Calculated properties

Compound  Theory  Remark  Shortest bond from adsorbate I to surface Co [Å]  Longest I-Si bond length within the adsorbate [Å]  Si-H bond length within the adsorbate [Å]
SiHI3 on Co/Si-terminated CoSi2(110)  rev-vdW-DF2  some starts fell apart, so it may be short-lived  2.67  2.50  1.49